Task: estimate the vdW-DF3-opt2 result for Bi2Sb2S3 (R-3m).
Answer: E_form -0.28 eV per atom

Q: What does r2SCAN+rVV10 give for GaLiPo2 (I-42d, No. 122)?
A: The E_form is -0.48 eV per atom.

Q: What does r2SCAN give for Ta6CN2 (P-31m, No. 162)?
A: The E_form is -0.91 eV per atom.

Q: What does r2SCAN give for the Ni-Ir compound NiIr2 (Immm, No. 71)?
A: The E_form is -0.01 eV per atom.

Task: estimate the r2SCAN+rVV10 result for La5Bi2Sb2 (C2/m).
Answer: E_form -1.15 eV per atom

Task: estimate the r2SCANh result for HfMoSb4 (hafnium molybdenum antimonide) (Cm, No. 8).
Answer: E_form -0.27 eV per atom

Task: estimate the r2SCAN result for YAs15O24 (Pm, No. 6).
Answer: E_form -1.37 eV per atom

Task: estimate the r2SCANh result for La12Ag3InGe4S28 (P3).
Answer: E_form -1.78 eV per atom

Task: estimate the r2SCAN+U result for K2MoF5 (C2/c).
Answer: E_form -2.97 eV per atom

Q: What does r2SCAN+rVV10 give for ScInS3 (scandium indium sulfide) (Cmc21, No. 36)?
A: The E_form is -1.44 eV per atom.

When FeTe2 (ε, Pnnm) is measured, the formation enthalpy is -17.3 kcal/mol (298 K).
Task: estimate the r2SCAN result for FeTe2 (iron telluride) (Pa-3, No. 205).
Answer: E_form -0.04 eV per atom

Task: estimate the r2SCAN result for the Nb-Rh compound Nb5Rh3 (P63/mcm, No. 193).
Answer: E_form -0.23 eV per atom